Computed values

Ti2Co3Al (space group P4/mmm) was studied in TM, where its net magnetization equals 0.4 μ_B/atom. Co3Fe (space group P63/mmc, hexagonal) was studied in AM05, where its net magnetization equals 1.8 μ_B/atom. Within r2SCAN, KNaPuCl6 (space group Cm, monoclinic) (biaxially strained by +3% in the (001) plane, cell otherwise fixed) is found to have a net magnetization of 0.4 μ_B/atom. Within HSE06, CuGeF4 (space group C2/c, monoclinic) is found to have a net magnetization of 0.2 μ_B/atom. Within r2SCAN, NpTe (space group Fm-3m) is found to have a net magnetization of 2.3 μ_B/atom. NiRh3Co4 (space group P4mm) (-0.75% uniaxial strain along [110]) was studied in PBEsol, where its net magnetization equals 0.9 μ_B/atom. K2NiF4 (space group I4/mmm, tetragonal) was studied in r2SCAN (remark: not the ground state), where its net magnetization equals 0.3 μ_B/atom. D019 Fe3Ge (space group P63/mmc, hexagonal) (collinear uudd ordering) was studied in LDA, where its net magnetization equals 0.0 μ_B/atom. As measured, Fe3Ge (Ni3Sn type (D019), P63/mmc) has a saturation moment per atom of 1.65 μB (extrapolated to 0 K).